Calculated properties

barium zinc silicide BaZnSi (space group P63/mmc), +2.4% equibiaxial strain in (10-10) by HSE06 -> density of states within about 0.2 eV of the Fermi level 0.168 states/eV per atom
barium tin titanium oxide Ba2SnTiO6 (space group Fm-3m), uniaxially strained by -1.5% along [110] by r2SCAN -> energy relative to the unstrained cell 2.804 meV/atom, uniaxial stress, positive in tension -4.191 GPa
Ca-Ni-In-Sn compound CaNi4In2Sn (space group R-3m) by PBEsol -> bulk modulus 49 GPa
Y-Au-Pd compound Y2AuPd3 (space group P4mm), uniaxially strained by +1.5% along [100] by HISS (remark: doubtful) -> density of states within about 0.2 eV of the Fermi level 0.302 states/eV per atom
lanthanum nickel vanadium oxide La2NiVO6 (space group R-3) by HSE06 (remark: not the ground state) -> net moment 0.30 μB/atom
magnesium bismuth oxide MgBi2O6 (space group C2/m) by r2SCAN -> energy of formation -1.23 eV/atom
cesium yttrium sulfide CsYS2 (space group R-3m) by LAK -> mean electron mass 0.50 m_e
Co2PtPd8 (space group C2/m) by PBEsol -> density of states within about 0.4 eV of the Fermi level 1.274 states/eV per atom, spin polarisation near the Fermi level -36.63 %, largest spin moment on one atom 2.084 μB
C36H30Te6 (space group P-1) by HSE06+D3 -> calculated band gap 1.74 eV
Li2SiSeO6 (space group R3) by HSE06 -> mean electron mass 0.86 m_e
V-Co compound VCo (space group Pm-3m) by PBEsol -> density of states within about 0.2 eV of the Fermi level 1.071 states/eV per atom, mean Fermi velocity 2.621 10⁵ m/s, spin polarisation near the Fermi level 68.35 %, largest spin moment on one atom 1.184 μB, magnetocrystalline anisotropy (positive for an easy axis) 0.000 meV/atom, magnetocrystalline anisotropy per volume (positive for an easy axis) 0.000 MJ/m³
Pt4Si (space group P4/nmm) by MACE-MPA-0 (machine-learned potential) -> energy of formation -0.44 eV/atom